First-principles data

trigonal Hf2CoPdGe2 (P3m1) / PBEsol (remark: without LO-TO splitting) / highest optical phonon frequency at Γ: 251 1/cm